Calculations on the decomposition of SiH$_{3}$Cl* to SiH$_{3}$* + Cl* over silicon-terminated tetragonal MoSi$_{2}$(112) with preadsorbed fluorine (16.9 atoms/nm²) (supercell area of 1.24 nm²) with optB88-vdW//rev-vdW-DF2 (remark: the same calculation in rev-vdW-DF2 missed its lab check on clean surfaces' barriers; the surface itself rearranges; the layer rearranges into a higher form than its reference, and a lower one may exist; the layer has a lower arrangement that the search missed; may include a further rebuilding of the surface) yield an E$_{TS}$ − E(separately adsorbed products) of 1.65 eV.
With r²SCAN+rVV10//rev-vdW-DF2, we obtain for the reaction HCOOH* + F* → HCOO* + HF* on Ir(211) precovered with 12.8 F per nm² (supercell area of 1.09 nm²) (remark: the same calculation in rev-vdW-DF2 missed its lab check on clean surfaces' barriers; the layer rearranges into a higher form than its reference, and a lower one may exist; an adsorbed state may be short-lived) an E$_{TS}$ − E(separately adsorbed products) of 1.06 eV.
With r²SCAN+rVV10//rev-vdW-DF2, we obtain for HCOOH(a) → CHOH(a) + O(a) on Ru(0001) precovered with 2.9 trimethylenemethane/nm² (1.02 nm² cell, tmm: trimethylenemethane) (remark: the same calculation in rev-vdW-DF2 missed its lab check on clean surfaces' barriers; an adsorbed state may be short-lived; the barrier may be too high, as the path starts above the reactants' lowest state) an E$_{TS}$ − E(separately adsorbed products) of 1.44 eV.
Calculations on SiH$_{2}$I$_{2}$* → SiHI$_{2}$* + H* on Si-terminated Mo$_{3}$Si(110) with 8.9 Si/nm² preadsorbed (supercell area of 1.35 nm²) with r²SCAN+rVV10//rev-vdW-DF2 (remark: the same calculation in rev-vdW-DF2 missed its lab check on clean surfaces' barriers; an adsorbed state may be short-lived; DFT didn't follow the whole path) yield an E$_{TS}$ − E(separately adsorbed products) of 1.18 eV.
Calculations on the step TaCl* → Ta* + Cl* on the Al-terminated Al$_{3}$Ta(110) surface with an Al precoverage of 17.2 nm⁻² (supercell area of 1.4 nm²) with rev-vdW-DF2 (remark: this method missed its lab check on clean surfaces' barriers; the surface itself rearranges; an adsorbed state may be short-lived; a lower path, on which other bonds change too, may exist) yield an E$_{TS}$ − E(separately adsorbed products) of 0.12 eV.
With RPBE//rev-vdW-DF2, we obtain for the reaction SiH3Cl* → SiH3* + Cl* on Si-terminated tetragonal WSi2(112) precovered with 16.9 F per nm² (1.24 nm² cell) (remark: the surface itself rearranges; the layer rearranges into a higher form than its reference, and a lower one may exist; the layer has a lower arrangement that the search missed; may include a further rebuilding of the surface) an E$_{TS}$ − E(separately adsorbed products) of 3.46 eV.
With RPBE//rev-vdW-DF2, we obtain for cleavage of Si$_{2}$H$_{6}$* to 2 SiH$_{3}$* on Ni/Si-terminated NiSi(111) at 1.7 CH$_{2}$CHCH$_{2}$ nm⁻² precoverage (supercell area of 1.16 nm²) (remark: the saddle has no imaginary mode on a rigid slab; the surface itself rearranges; an earlier saddle may be higher) an E$_{TS}$ − E(separately adsorbed products) of 1.74 eV and a TS energy vs. gas-phase reactant of 0.66 eV.
With rev-vdW-DF2, we obtain for the reaction Si3H8* → SiH3SiHSiH3* + H* on Si-terminated PtSi(011) (axes b < a < c) precovered with 5.1 F per nm² (1.58 nm² cell) (remark: this method missed its lab check on clean surfaces' barriers) an E$_{TS}$ − E(separately adsorbed products) of 0.35 eV.